Compound & Symmetry & Case & Method & Calculated energy gap [eV] \\
\hline
ordered Cs0.25K0.75Cl & Pm-3m & biaxially strained by +1.6% in the (001) plane & DFT-r2SCAN & 5.16 \\
Li6NBr3 & Fm-3m & pressurized to 4 GPa & HSE06@PBE & 3.80 \\
SiSn & F-43m & at 2 GPa & DFT (LDA) & 0.53 \\
Sc2InN3 & P-3m1 & +2% uniaxial strain along [0001], other dimensions held & GW (G0W0@PBE) & 1.92 \\